DFT results

According to r2SCAN+rVV10, XeF2 adsorption on Si(100)-2×1 with a single Cl on each atom of every dimer (intact molecule, surface coverage 0.85 nm^-2) (remark: not checked against measurements; at best metastable, as a reacted form is lower in r2SCAN+rVV10) has an electronic adsorption energy ΔE_ads, exothermic negative of -0.29 eV.

According to RPBE-D3//r2SCAN+rVV10, AlMe3 adsorbed on GaN(0001), with three Cl for every four top Ga atoms (intact molecule, surface coverage 0.95 nm^-2) (remark: not checked against measurements; the slab has an unscreened polarization field; counts from the monomer, though the vapour can be largely dimers; at best metastable, as a reacted form is lower in r2SCAN+rVV10; a bond of the surface opens) has an electronic adsorption energy ΔE_ads, exothermic negative of -0.73 eV.